DFT results

Formula & System & Functional & Computed smallest valence-to-conduction band gap at the same k-point [eV] & expt. \\
\hline
cubic perovskite strontium titanium trioxide & +1.5% uniaxial deformation along [001], cell otherwise fixed & GW (G₀W₀@PBE) & 3.502 & unstrained SrTiO3 (cubic perovskite, Pm-3m): smallest direct gap 3.75 eV (Γ-Γ) \\